Computed values

Task: estimate the HSE06 hybrid DFT result for O vacancy in the vicinity of the a-HfO2/a-La2O3 interface (a-HfO2 side, 5.4 Å from interface 1, site with 3 Hf nearest neighbors) (remark: one site in one model; the carrier is trapped on other atoms nearby; this method missed its lab check).
Answer: isotropic Hf-177 hyperfine coupling of the atom with the most spin (charge state -1) -11.9 MHz

Q: What does HSE06 hybrid DFT give for interstitial H near the HfO2/GaN(0001) interface (0.1 Å into GaN from interface 2, N face (000-1) of GaN against HfO2, bonded to 1 N at charge +1 and to 3 Hf at charge -1) (remark: one site in one model; the H stays a proton, with its electrons on the stack's own atoms; this method missed its lab check)?
A: The isotropic Hf-177 hyperfine coupling of the atom with the most spin (charge state 0) is 137.0 MHz.

Task: estimate the HSE06 hybrid DFT result for an O vacancy with added 2 H near the interface of orthorhombic Hf0.5Zr0.5O2(100) on amorphous Al2O3 (0.7 Å into the amorphous Al2O3 from interface 1) (remark: one site in one model; the passivant doesn't stay bonded at the defect; this method missed its lab check).
Answer: isotropic Hf-177 hyperfine coupling of the atom with the most spin (charge state +3) 149.4 MHz

Task: estimate the HSE06 hybrid DFT result for a missing oxygen atom near the interface of o-HfO2(100) on a-SiO2 (depth 1.8 Å in o-HfO2 (from interface 2), 3-fold Hf-coordinated site) (remark: one site in one model; this method missed its lab check).
Answer: isotropic Hf-177 hyperfine coupling of the atom with the most spin (charge state -1) 4.5 MHz